Simulation summary

AgAs2CuGa4Te4 [C222], 2 GPa | HSEsol | calculated direct gap E_g,dir 0.797 eV
Ag4AlSc5 [P4/mmm] | PET-OMat-S (machine-learned potential) | elastic tensor component C44 47.98 GPa | Voigt-Reuss-Hill Poisson ratio ν_VRH 0.347 | v_L (polycrystal) 4.475 km/s | polycrystalline transverse sound velocity 2.166 km/s | Debye temperature from elastic wave velocities 266.3 K
Pb2SnS3 [Amm2], -1.5% uniaxial strain along [001], other dimensions held | rev-vdW-DF2 (remark: doubtful) | harmonic average of the effective mass of holes over crystal directions 0.296 m₀
cadmium metaborate [I4/m] | DFT (r2SCAN) | ΔE_f -2.13 eV per atom
Co3Pd [P6_3/mmc], ferromagnetic | DFT (LDA) (remark: doubtful: it includes the strain energy of another functional's geometry) | ΔE_f 0.07 eV per atom
H4MnO2F2 [C2/m] | HSE12s | calculated energy gap 5.48 eV
Sb [R-3m] | DFT (LDA) (remark: doubtful) | mean magnitude of the group velocity on the Fermi surface 5.193 10⁵ m/s
C4H4S2 [P2_1] | HSE06+D3 | calculated energy gap 2.90 eV